Computed values

amorphous HfO2 with 6.7 OH per nm², surface O atom (bonded to 3 Hf, and to Hf of the adsorbate; 2.7 Å below the adsorbate-free surface's top heavy atom) beside the adsorbed product of the step O-Hf(NEtMe)3* + H2O → O-Hf(NEtMe)2(OH)* + HNEtMe (earlier: Hf(NEtMe)4 binds at O-H and loses NEtMe as HNEtMe), coverage 0.84 per nm²; r²SCAN ΔSCF on r²SCAN+rVV10 geometries (remark: its lab check passed, but had no case like this; one small patch, and a learned potential made the glass; the product may have lower forms); O 1s binding energy (referenced to the vacuum level of the adsorbate-free surface, calibrated to one measured line): 534.92 eV; XPS chemical shift of O 1s from the substrate component: 0.57 eV; initial-state component of the O 1s binding energy shift with respect to the substrate line: 0.46 eV; final-state term of ΔEB(O 1s) relative to the substrate peak: 0.11 eV
pristine α-Al2O3(0001), surface O atom (bonded to 3 Al, and to Al of the adsorbate; 0.1 Å below the adsorbate-free surface's top heavy atom; one of 3 alike) beside intact adsorbed Al(NMe2)3, adsorbed at a surface density of 0.73 × 10¹⁴ per cm²; PBEsol ΔSCF on r²SCAN+rVV10 geometries (remark: its lab check passed, but had no case like this; partly dissociated, with a bond stretched by over 18%); O 1s binding energy (referenced to the vacuum level of the adsorbate-free surface, calibrated to one measured line): 536.17 eV; XPS chemical shift of O 1s from the substrate component: 0.71 eV